* pristine (100) surface of TiN, MoF6 adsorbed on a full inhibitor layer of acetylacetone (enol) (bound by Hacac → C5H7O2* + ½ H2; 3.4 per nm²), less one molecule per cell,, 1.78 nm² periodic slab model: transition-state theory on optB88-vdW//r²SCAN+rVV10 (remark: not checked against measurements; with estimated vibrations) kB T² d ln k_des/dT for molecular desorption at 400 °C 3.62 eV, log10 of the first-order rate constant for molecular desorption in s⁻¹ at 250 °C -17.1, log10 of the first-order rate constant for molecular desorption in s⁻¹ at 400 °C -9.3, log10 of the first-order rate constant for molecular desorption in s⁻¹ at 550 °C -4.4